DFT results

Within DFT-r2SCAN, Ru₂Rh intermetallic in Cmcm (-1% biaxial strain in the (100) plane) is found to have a longest Rh bond length in the first coordination shell of 2.718 angstrom and a strain perpendicular to the (100) plane of 0.697 %.

Within DFT-PBEsol, LuRhCo intermetallic in Imma (+3% biaxial strain in the (001) plane) is found to have a longest Rh bond length in the first coordination shell of 2.972 angstrom and a strain perpendicular to the (001) plane of -2.860 %.

RhPd₂ intermetallic in C2/m (-1.5% uniaxial strain along [100]) was studied in DFT-PBE, where its longest Rh bond length in the first coordination shell equals 2.806 angstrom and its average lateral strain equals 0.514 %.

RhPtO₄ (rhodium platinum oxide) in Pmmm was studied in DFT-PBE, where its longest Rh bond length in the first coordination shell equals 2.012 angstrom.

IrRhCo2 in Cm (+1% uniaxial strain along [010]) was studied in DFT-PBEsol, where its longest Rh bond length in the first coordination shell equals 2.649 angstrom and its average lateral strain equals -0.242 %.

IrRh₂Al₃ intermetallic in C2/m (-2.4% biaxial strain in the (001) plane) was studied in DFT-PBEsol, where its longest Rh bond length in the first coordination shell equals 2.596 angstrom and its strain perpendicular to the (001) plane equals 1.781 %.

Within DFT-PBEsol, PtRh₂Ni₃Al₆ intermetallic in Pmm2 (+3% biaxial strain in the (100) plane) is found to have a longest Rh bond length in the first coordination shell of 3.122 angstrom and a strain perpendicular to the (100) plane of -2.905 %.

Ru11Rh in Amm2 (+1.2% biaxial strain in the (010) plane) was studied in DFT-r2SCAN, where its longest Rh bond length in the first coordination shell equals 2.753 angstrom and its strain perpendicular to the (010) plane equals -0.716 %.

Within DFT-PBEsol, RhIr3O8 in Cmmm is found to have a longest Rh bond length in the first coordination shell of 1.989 angstrom.